Ba$_{2}$La$_{2}$MgO$_{12}$W$_{2}$ (R$\bar{3}$, no. 148), temperature: 300 / DFT-r2SCAN / lattice thermal conductivity in its best direction at 300 K by the Boltzmann equation in r2SCAN: 2.80 W/(m K) / lattice thermal conductivity in r2SCAN at 300 K in the worst direction: 1.94 W/(m K) / ratio of the lattice thermal conductivity in r2SCAN at 300 K in the best direction to that in the worst: 1.4 / mean lattice thermal conductivity with one isotope of each element at 300 K by the Boltzmann equation in r2SCAN: 2.52 W/(m K) / mean width of the phonons, as a share of their frequency, in r2SCAN at 300 K: 3.6 % / share of the lattice thermal conductivity that is tunnelling between modes at 300 K by the Boltzmann equation in r2SCAN: 17 %
BaPdSn3 (I4mm) / DFT-r2SCAN / phonon-limited resistivity at 300 K: 19.8 μΩ cm
CsF$_{2}$HMg (P4/mmm, no. 123) / DFT-HSE06 / calculated band gap: 6.06 eV
GeLi$_{4}$O$_{6}$Ti (C2/c, no. 15) / DFT-r2SCAN / formation energy: -2.48 eV/atom